Simulation summary

clean W(110) surface, tetrakis(ethylmethylamido)hafnium adsorbed on a full inhibitor layer of pyridine (bound by pyridine → C5H4N* + ½ H2; 4.7 per nm²), supercell area of 1.48 nm²
functional: r²SCAN+rVV10
remark: not checked against measurements
adsorption energy for molecular (undissociated) adsorption, negative if favorable: -0.75 eV

amorphous Ta2O5 surface with an OH density of 4.7 nm⁻², bis(ethylcyclopentadienyl)ruthenium adsorbed on a full inhibitor layer of butylphosphonic acid (bound by BuPO3H2 + OH* → PC4H10O3* + H2O; 4.7 per nm²), supercell area of 1.27 nm²
functional: r²SCAN+rVV10
remark: not checked against measurements; one patch of a glass that a learned potential made; the slab has a lower form
adsorption energy for molecular (undissociated) adsorption, negative if favorable: -0.73 eV